DFT results

With MACE-MPA-0 (machine-learned potential), we obtain for a (100)-oriented ZnInNO surface (Pca2₁) (film 8.8 angstroms in thickness) a surface energy of 1.06 J/m².

With SevenNet-l3i5 (machine-learned potential), we obtain for a (100)-oriented USbS surface (P4/nmm) (film 4.0 angstroms in thickness) a surface energy of 0.55 J/m².